gas-phase dissociative ionization e⁻ + MoCpBr → MoCp + Br⁺ + 2 e⁻
functional: ωB97M-V//ωB97X-D3(BJ)
remark: not checked against measurements
thermochemical threshold energy at 0 K: 16.32 eV

gas-phase ion-pair formation e⁻ + B(OiPr) → B⁻ + OiPr⁺ (rearranged) + e⁻
functional: r2SCAN-D4//ωB97X-D3(BJ)
remark: not checked against measurements
thermochemical threshold energy at 0 K: 11.25 eV

the gas-phase dissociative electron attachment e⁻ + TaF4(NCO) → TaF4 + NCO⁻
functional: ωB97M-V//ωB97X-D3(BJ)
remark: not checked against measurements
thermochemical threshold energy at 0 K: 1.07 eV

gas-phase ion-pair formation e⁻ + CF2=C=CF2 → C3F3⁺ + F⁻ + e⁻, parent molecule: tetrafluoroallene
functional: r2SCAN-D4//ωB97X-D3(BJ)
remark: not checked against measurements
thermochemical threshold energy at 0 K: 9.84 eV

CrBr(g) + e⁻ → Cr(g) + Br⁻(g)
functional: CCSD(T)//ωB97X-D3(BJ)
remark: not checked against measurements
thermochemical threshold energy at 0 K: 0.05 eV

gas-phase ion-pair dissociation e⁻ + MoOF4 → MoOF3⁺ + F⁻ + e⁻
functional: B2GP-PLYP-D3(BJ)//ωB97X-D3(BJ)
remark: not checked against measurements
thermochemical threshold energy at 0 K: 10.04 eV

the gas-phase dissociative ionization e⁻ + FeF2(CO)3 → FeF(CO)3⁺ + F + 2 e⁻
functional: r2SCAN-D4//ωB97X-D3(BJ)
remark: not checked against measurements
thermochemical threshold energy at 0 K: 11.60 eV

the gas-phase ion-pair formation e⁻ + WEtCl5 → WCl5⁻ + C2H5⁺ + e⁻
functional: PBE0-D3(BJ)//ωB97X-D3(BJ)
remark: not checked against measurements
thermochemical threshold energy at 0 K: 5.77 eV

gas-phase ion-pair formation e⁻ + Zr(allyl)Cl3 → ZrCl3⁻ + allyl⁺ + e⁻
functional: r2SCAN-D4//ωB97X-D3(BJ)
remark: not checked against measurements; a ground state's spin is unsure
thermochemical threshold energy at 0 K: 9.59 eV

CO⁺ + W(C2H4)(CO)3 + 2e⁻ fragmentation channel of gas-phase W(C2H4)(CO)4 under electron impact
functional: r2SCAN-D4//ωB97X-D3(BJ)
remark: not checked against measurements
thermochemical threshold energy at 0 K: 15.92 eV

Zn(OAc) + Cl⁻ channel of DEA to gaseous ZnCl(OAc)
functional: r2SCAN-D4//ωB97X-D3(BJ)
remark: not checked against measurements
thermochemical threshold energy at 0 K: 0.83 eV

gas-phase dissociative electron attachment e⁻ + SnCl4(OMe2) → SnCl3(OMe2)⁻ (as loosely held pieces) + Cl
functional: B2GP-PLYP-D3(BJ)//ωB97X-D3(BJ)
remark: not checked against measurements
thermochemical threshold energy at 0 K: -0.49 eV

TaHCl + Cl⁻ channel of DEA to gaseous TaHCl2
functional: r2SCAN-D4//ωB97X-D3(BJ)
remark: not checked against measurements; a ground state's spin is unsure
thermochemical threshold energy at 0 K: 1.76 eV

the gas-phase dissociative electron attachment e⁻ + NiI(NH2) → Ni(NH2) + I⁻
functional: PBE0-D3(BJ)//ωB97X-D3(BJ)
remark: not checked against measurements
thermochemical threshold energy at 0 K: 0.14 eV

gas-phase dissociative ionization e⁻ + SeCl(OEt) → Se(OEt) + Cl⁺ + 2 e⁻
functional: r2SCAN-D4//ωB97X-D3(BJ)
remark: not checked against measurements
thermochemical threshold energy at 0 K: 15.72 eV

gas-phase DI channel e⁻ + WO2F → 2e⁻ + WO2⁺ + F
functional: r2SCAN-D4//ωB97X-D3(BJ)
remark: not checked against measurements
thermochemical threshold energy at 0 K: 15.06 eV